(101) LiAgAl₂Se₄ surface in #82, against: water
functional: HSE06, as a correction to r²SCAN+rVV10
remark: from the mean of two faces 0.5 eV apart; about 0.4 eV less on a face of like energy
ionization energy (HSE06): 6.54 eV
EA (HSE06): 3.35 eV